Simulation summary

- 4H-SiC (P63mc), Cl on C's site next to vanadium (V, which isn't a vacancy) on Si's site, 4H polytype, charge -1, spin 3/2, on the hexagonal site of C and the hexagonal site of Si, about Cs symmetry, nucleus: Si with 4 C at 1.84 to 1.91 Å, 2.78 Å from the atom with the most spin: DD-PBE0 on HSE06 geometries (remark: the isotropic part lacks core polarization) ²⁹Si Fermi contact term -9.97 MHz, anisotropic part b of the silicon-29 hyperfine interaction (where A∥ = a + 2b) 0.79 MHz